DFT results

- SrLaIr2Ga2 (P-3m1), Ir-site Cu, 1 in 8: DFT (PBEsol) substitution energy 0.62 eV